{"compound": "Sr₂BiSbO₆", "space_group": "R-3, #148", "method": "BLYP", "remark": "doubtful: it includes the strain energy of another functional's geometry", "mixing enthalpy with respect to R-3 SrBiO₃ and R-3 SrSbO₃ [meV/atom]": -110.2}